crystal; symmetry; functional; rigidity modulus [GPa]; Young's modulus of elasticity [GPa]
SrNb2O6; C2/c; r2SCAN+rVV10; 60; 154